Simulation summary

Compound, Symmetry, Method, Mixing energy relative to ZnSiN2 and MgSiN2 in the Pna21 structure [meV/atom]
MgZnSi2N4, Pc, BLYP, -4.532